First-principles data

* rhombohedral MgInAlO$_{4}$ in R3m, neutral In vacancy defect, 28-site supercell, all Δμ = 0 relative to the elemental phases: SevenNet-l3i5 (machine-learned potential) defect formation energy 8.00 eV
* hexagonal W$_{2}$AlN in P6$_{3}$/mmc, C dopant on a N site, substituted fraction x = 1/8: PBE lattice constant a 2.844 Å, lattice constant c 14.84 Å, mean distance from the doped site to its 6 nearest neighbours 2.171 Å, change in volume per atom 0.214 %
* orthorhombic AlGaSbAs in Pmm2: PET-OMat-S (machine-learned potential) volume 26.8 Å³ per atom
* W$_{2}$MoS$_{4}$Se$_{2}$, P dopant on a Se site (next to 2 Mo and 1 W) in a sheet, substituted fraction x = 1/6: PBEsol (remark: doubtful) work function 5.84 eV
* Mg3ZnO4 in Pmmm: PBEsol lattice constant a 2.993 Å, lattice constant b 4.224 Å, lattice constant c 5.973 Å
* (100) orthorhombic HfTiCSi surface in Pmn2$_{1}$, thickness t = 6.1 Å: PBEsol theoretical band gap 0.00 eV
* orthorhombic AgCoGaO$_{3}$ in Pmn2$_{1}$: HSE06 net moment 0.50 μB per atom
* CoNi3Si4 in Pm, Al substituting for Ni (site 2 of 3), under +2% of biaxial strain in the (100) plane (on the ordered crystal's own axes), 8.33% Al: r2SCAN density of states within about 0.4 eV of the Fermi level 0.304 states/eV per atom